{"formula": "(101) surface of α-cristobalite SiO2 with 4.9 Q³ silanols/nm²", "case": "band of the antisymmetric C-H stretch of CH3 bonded to C (4 modes per cell) at the reacting site after the step O-H* + SiMe3(NEt2) → O-SiMe2(NEt2)* + CH4, computational cell 1.6 nm² in area", "xc": "DFT-PBEsol", "remark": "the product may have lower forms", "avg. bond length (stretching bonds) [Å]": 1.103}